DFT results

According to rev-vdW-DF2//r2SCAN+rVV10, the reaction O-WCl3(OH)* + H2O → O-WCl2(OH)2* + HCl (co-reactant's ligand exchange; following O-H* + WCl5 → O-WCl4* + HCl and then O-WCl4* + H2O → O-WCl3(OH)* + HCl; the grafted W is bonded to one O and one OH of the surface) on α-cristobalite SiO2(101) with 4.9 single silanols per nm² (1.63 nm² cell) (remark: r2SCAN+rVV10 missed its lab check on barriers; a higher saddle may lie on the way; a lower path may exist) has a ΔE‡ (from the adsorbed state) of 1.01 eV, a transition state energy with respect to the isolated reactants of -0.09 eV, a ΔE‡_rev (adsorbed products) of 0.12 eV and an energetic span of the reaction path, desorption included (largest rise from any state to a later one) of 1.26 eV.